Computed values

compound  space group  case  theory  remark  result  observed
intermetallic La$_2$CaAl  P4/mmm, No. 123  -  r²SCAN  doubtful: two programs disagree under PBEsol  lattice constant a 3.699 Å; lattice constant c 10.19 Å  -
HfSe$_2$ (hafnium selenide)  R-3m, No. 166  -  r²SCAN+D3(BJ)  -  lattice constant a 3.746 Å; lattice constant c 19.02 Å; density 7.248 g/cm³; mean distance to the nearest neighbour 2.663 Å; shortest distance from Hf to its first shell of neighbours 2.663 Å; longest distance from Hf to its first shell of neighbours 2.663 Å  HfSe2 (P-3m1): density = 7.46 g/cm³
CaBiS2Cl  C2/m  -  r²SCAN  -  lattice constant a 13.34 Å; lattice constant b 4.011 Å; lattice constant c 9.998 Å; density 4.331 g/cm³; mean distance to the nearest neighbour 2.676 Å; β of the conventional cell 92.05 °  -
intermetallic LaAl  P2$_1$/m, No. 11  -  PBEsol  -  lattice constant a 4.489 Å; lattice constant b 4.298 Å; lattice constant c 6.262 Å; density 4.890 g/cm³; mean distance to the nearest neighbour 2.938 Å; mean distance from Al to its 2 nearest neighbours 2.624 Å  LaAl (Cmcm): density = 5.145 g/cm³ (X-ray density)
ordered InP$_{0.5}$As$_{0.5}$  R3m, No. 160  +1% biaxial strain in the (0001) plane  r²SCAN  -  lattice constant a 4.290 Å; lattice constant c 41.39 Å; density 5.068 g/cm³; mean distance to the nearest neighbour 2.595 Å; shortest distance from In to its first shell of neighbours 2.562 Å; longest distance from In to its first shell of neighbours 2.644 Å  -
β-cristobalite-type GeO$_2$  I-42d, No. 122  -  HSE06  -  lattice constant a 5.121 Å; lattice constant c 7.587 Å; density 3.493 g/cm³; mean distance to the nearest neighbour 1.737 Å; shortest distance from O to its first shell of neighbours 1.737 Å; longest distance from O to its first shell of neighbours 1.737 Å  GeO2 (amorphous): density = 3.67 g/cm³
SnSi2Ge3  P3m1  -1% biaxial strain in the (0001) plane  PBEsol  -  lattice constant a 4.008 Å; lattice constant c 10.02 Å; density 4.678 g/cm³; mean distance to the nearest neighbour 2.441 Å; shortest distance from Si to its first shell of neighbours 2.406 Å; longest distance from Si to its first shell of neighbours 2.593 Å  -
Al$_2$GeSe  I-42d, No. 122  -  r²SCAN  -  lattice constant a 5.723 Å; lattice constant c 11.58 Å; density 3.600 g/cm³; mean distance to the nearest neighbour 2.459 Å; shortest distance from Se to its first shell of neighbours 2.550 Å; longest distance from Se to its first shell of neighbours 2.550 Å  -
intermetallic Rh$_2$InSn  P4/mmm, No. 123  -  r²SCAN  -  lattice constant a 4.365 Å; lattice constant c 3.498 Å; density 10.95 g/cm³; mean distance to the nearest neighbour 2.797 Å  -
tetragonal perovskite SrRuO$_3$  I4/mcm, No. 140  -  r²SCAN  -  lattice constant a 5.515 Å; lattice constant c 7.975 Å; density 6.480 g/cm³; mean distance to the nearest neighbour 2.099 Å; shortest distance from O to its first shell of neighbours 1.981 Å; longest distance from O to its first shell of neighbours 1.994 Å  SrRuO3 (orthorhombic, Pnma): density = 6.484 g/cm³
MnFeS$_2$ (manganese iron sulfide)  P-4m2, No. 115  -  rVV10  doubtful  lattice constant a 3.758 Å; lattice constant c 5.095 Å; density 4.036 g/cm³; mean distance to the nearest neighbour 2.277 Å  -
Y2ScIn2  Immm  -  r²SCAN  -  lattice constant a 4.606 Å; lattice constant b 6.544 Å; lattice constant c 9.161 Å; density 5.441 g/cm³; mean distance to the nearest neighbour 3.052 Å  -